DFT results

r2SCAN+rVV10 with HSE06 band edges run on alpha-antimony telluride, Pt_i (remark: a lower state may be missing; a further charge may be stable; this method missed its lab check) finished: sole stable charge state = 0.00 e
DD-RSH-CAM run on CdTe (cadmium telluride), Mg_Cd finished: sole stable charge state = 0.00 e
r2SCAN with HSE06 band edges run on ordered Ga0.25Al0.75P (No. 215), Gd_Al, ordered alloy finished: sole stable charge state = 0.00 e
DD-RSH-CAM run on alpha-arsenic telluride, Ir_As, 4i site, CN = 6 (Te), mean d = 2.87 Å (remark: a lower state may be missing; this method missed its lab check) finished: sole stable charge state = 0.00 e